First-principles data

Q: What does PET-MAD-S 1.6 (machine-learned potential) give for the neutral As self-interstitial (As_{i}) in La4BiAsSe2 in P2/m (32-atom supercell, elemental reference states)?
A: The defect formation energy is 1.68 eV.

Q: What does DFT (r2SCAN) give for YScTa2N4O2 in Cm?
A: The effective mass of electrons is 0.41 m_0.

Task: estimate the DFT (PBEsol) result for Cd7S4Se3 in R3m.
Answer: calculated maximum gap around the Fermi energy 0.563 eV and calculated E_gap (HOMO-LUMO) 0.563 eV

Task: estimate the DFT (r2SCAN) result for a (110)-oriented surface of Fe4Pt in I4/m (4.6 Å thin film).
Answer: electron work function 3.89 eV

Task: estimate the DFT (r2SCAN) result for a neutral Pt-on-B antisite defect (PtB) in Sr2CaPt6PdB2 in P-1 (36-atom supercell).
Answer: avg. 1NN radial relaxation around the defect (+ outward, − inward) 0.322 Å and max. displacement of host atoms 0.461 Å

Q: What does MACE-MPA-0 (machine-learned potential) give for a (11-20)-oriented surface of Pb2CdSnTe4 in R3m (4.5 Å thin film)?
A: The γ_surf is 0.10 J/m2.

Q: What does PET-OMat-S (machine-learned potential) give for RuCoCu2 in P4/mmm (remark: without LO-TO splitting)?
A: The ω_max(Γ) is 251 1/cm.

Task: estimate the hybrid DFT (HSE06) result for a (110)-oriented surface of Pd2AgSb in Fm-3m (9.1 Å thin film) (remark: doubtful).
Answer: density of electronic states g(E) within roughly 0.2 eV on either side of the Fermi level 0.377 states/eV per atom

Q: What does MACE-MPA-0 (machine-learned potential) give for CrMoPt2Pd2 in Pmm2?
A: The bulk modulus B is 201 GPa.

Task: estimate the DFT (r2SCAN) result for a Rh atom occupying a Fe lattice site (RhFe) (next to 4 Fe and 4 Ge) in inverse Heusler Fe2CoGe (1 out of 16).
Answer: unit-cell edge length a 5.711 Å, ⟨d_NN⟩ (dopant site, 8-fold coordination) 2.535 Å and volume change per atom 1.163 %

Task: estimate the hybrid DFT (HSE06) result for a (100)-oriented surface of InGaAl2P4 in I-42m (5.6 Å thin film).
Answer: VBM depth below vacuum 5.70 eV

Measurements on undoped Cu2ZnSiSe4 (wurtz-stannite, Pmn21) find a band gap of 2.2 eV (300 K, indirect).
Task: estimate the DD-r2SCANH result for a Ge atom occupying a Se lattice site (GeSe) (site 3 of 3) in orthorhombic copper zinc silicon selenide (1 out of 16).
Answer: calculated maximum gap around the Fermi energy 0.850 eV and calculated E_gap (HOMO-LUMO) 0.706 eV

Q: What does DFT (r2SCAN) give for Ge substituting for Ga (site 1 of 3) in Ca3Ga5 in P21/m (1 in 20)?
A: The unit-cell edge length a is 4.454 Å, the lattice constant b is 14.88 Å, the c lattice constant is 5.775 Å, the ⟨d_NN⟩ (dopant site, 2-fold coordination) is 2.623 Å and the volume change per atom is -0.280 %.

Q: What does DFT (r2SCAN) give for a Fe atom occupying a Mo lattice site (FeMo) (site 1 of 2) in delta-molybdenum mononitride in P6_3mc (1 out of 16)?
A: The unit-cell edge length a is 5.741 Å, the c lattice constant is 5.608 Å, the ⟨d_NN⟩ (dopant site, 6-fold coordination) is 2.171 Å and the volume change per atom is -0.412 %.

Task: estimate the DFT (LDA) result for a (001) film of CaCo4Sn6 (about 9 Å thick (on the ordered crystal's own axes)).
Answer: calculated band gap E_g 0.00 eV

Q: What does r2SCAN+D3(BJ)-ATM give for an As atom occupying a N lattice site (AsN) in Y2NO in R-3m (1 out of 7)?
A: The substitution energy E_sub is 3.19 eV.